Simulation summary

At the PBEsol on r2SCAN geometries level, the mean line of the regular N atoms inside the electrode in a stack of amorphous HfO2 between TiN(001) electrodes (remark: one small model of the interface; the stack has a lower, rebuilt form) shows a SD of the initial-state N 1s CLS over atomic sites of 0.05 eV.